DFT results

PBEsol predicts that PtNi3O6 (R3, no. 146) has an elastic tensor component C44 of 92.95 GPa, a maximum atom-resolved spin moment of 1.251 μB, a ν (Hill average) of 0.336, a vL (polycrystal) of 6.404 km/s, a speed of sound (shear waves, polycrystal) of 3.182 km/s and a Debye temperature ΘD from the average sound velocity of 501.6 K.